| Compound | Case | Theory | Remark | Result |
|---|---|---|---|---|
| reaction Ir(MeCp)(cod)* + O* → Ir(cyclo[C(CH2)CHCHCHCH])(cod)* + OH* on Ir(211) | cod: 1,5-cyclooctadiene | harmonic transition-state theory on RPBE//rev-vdW-DF2 | - | log10(kf/s⁻¹) at 200 °C, per site at unit coverages -6.6; log10(kf/s⁻¹) at 300 °C, per site at unit coverages -3.3; log10(kf/s⁻¹) at 400 °C, per site at unit coverages -0.9; log10 kb (s⁻¹ per site, unit coverages) at 300 °C -7.4 |
| *Ta(NH)Br3 + *H → *Ta(NH)Br2 + *HBr step over N-terminated ε-phase TaN(10-11) | - | harmonic transition-state theory on RPBE//rev-vdW-DF2 | the path may rise further; only an estimate, as no saddle converged | log10(kf/s⁻¹) at 200 °C, per site at unit coverages -25.9; log10(kf/s⁻¹) at 300 °C, per site at unit coverages -18.6; log10(kf/s⁻¹) at 400 °C, per site at unit coverages -13.4; log10 kb (s⁻¹ per site, unit coverages) at 300 °C -8.2 |
| the reaction Al(CH3CH(CH2)CH3)2F* → Al(CH3CH(CH2)CH3)2* + F* on Al-terminated Al3Ti(110) | - | harmonic transition-state theory on optB88-vdW//rev-vdW-DF2 | the same calculation in rev-vdW-DF2 missed its lab check on barriers; only an estimate, as no saddle converged | log₁₀ of the forward rate constant kf (s⁻¹) at 200 °C 7.5; log₁₀ of the forward rate constant kf (s⁻¹) at 300 °C 8.5; log₁₀ of the forward rate constant kf (s⁻¹) at 400 °C 9.2; log10 kb (s⁻¹ per site, unit coverages) at 300 °C 10.8; log10 of the reaction probability per gas-surface collision at 300 °C 0.0 |
| dissociation of adsorbed Al(C2H5)3 into adsorbed Al(C2H5)2 and C2H5 on the Al-terminated RuAl(100) surface | - | harmonic transition-state theory on RPBE//rev-vdW-DF2 | - | log₁₀ of the forward rate constant kf (s⁻¹) at 200 °C 6.3; log₁₀ of the forward rate constant kf (s⁻¹) at 300 °C 7.6; log₁₀ of the forward rate constant kf (s⁻¹) at 400 °C 8.5; log10 kb (s⁻¹ per site, unit coverages) at 300 °C 6.4; log10 of the reaction probability per gas-surface collision at 300 °C -9.6 |
| the reaction SiICH3* → SiCH3* + I* on Si-terminated C54-TiSi2(111) | - | harmonic transition-state theory on r²SCAN+rVV10//rev-vdW-DF2 | the same calculation in rev-vdW-DF2 missed its lab check on barriers | log₁₀ of the forward rate constant kf (s⁻¹) at 200 °C 8.8; log₁₀ of the forward rate constant kf (s⁻¹) at 300 °C 9.5; log₁₀ of the forward rate constant kf (s⁻¹) at 400 °C 10.0; log10 kb (s⁻¹ per site, unit coverages) at 300 °C 8.4 |
| reaction Ru(EtCp)(dmpd)* → Ru(CH3C(CH)CHC(CH2)CH3)(EtCp)* + H* on Ru(0001) | dmpd: 2,4-dimethylpentadienyl | harmonic transition-state theory on r²SCAN+rVV10//rev-vdW-DF2 | the same calculation in rev-vdW-DF2 missed its lab check on barriers; an adsorbed state has a lower form, perhaps behind a barrier | log₁₀ of the forward rate constant kf (s⁻¹) at 200 °C 11.1; log₁₀ of the forward rate constant kf (s⁻¹) at 300 °C 11.4; log₁₀ of the forward rate constant kf (s⁻¹) at 400 °C 11.6 |
| elementary step CHNH* → CNH* + H* at the Al/Sc-terminated (111) surface of Al3Sc | - | harmonic transition-state theory on RPBE//rev-vdW-DF2 | - | log₁₀ of the forward rate constant kf (s⁻¹) at 200 °C -2.5; log₁₀ of the forward rate constant kf (s⁻¹) at 300 °C 0.3; log₁₀ of the forward rate constant kf (s⁻¹) at 400 °C 2.3; log10 kb (s⁻¹ per site, unit coverages) at 300 °C 6.3 |
| dissociation step *CCCC → *CCC + *C on the Al-terminated (110) facet of Al3Ta | - | harmonic transition-state theory on r²SCAN+rVV10//rev-vdW-DF2 | the same calculation in rev-vdW-DF2 missed its lab check on barriers | log₁₀ of the forward rate constant kf (s⁻¹) at 200 °C -1.1; log₁₀ of the forward rate constant kf (s⁻¹) at 300 °C 1.5; log₁₀ of the forward rate constant kf (s⁻¹) at 400 °C 3.3; log10 kb (s⁻¹ per site, unit coverages) at 300 °C -5.9 |